Calculations on a gain peak (mostly the Si-O stretch of OH bonded to Si) in the infrared difference spectrum (after less before, reacting groups only, field normal to the surface, 20 cm-1 line width) of the step O-H* + SiH3(NiPr2) → O-SiH3* + HNiPr2 on OH-terminated amorphous SiO₂ (4.1 OH nm⁻²) (1.5 nm² per periodic cell) with r²SCAN+rVV10 (remark: such values missed their lab check in r2SCAN+rVV10; one small patch, and a learned potential made the glass; the product may have lower forms) yield a ν̃_harm of 1052 1/cm.